DFT results

We ran HSE06 on a (110) slab of MgV2Rh3 in P4/mmm (thickness t = 8.0 Å) (remark: doubtful) and found that its DOS within ~0.2 eV of E_F is 0.537 states/eV per atom. We ran HSEsol on Y4ZnAl3 in P4/mmm and found that its DOS within ~0.2 eV of E_F is 0.354 states/eV per atom.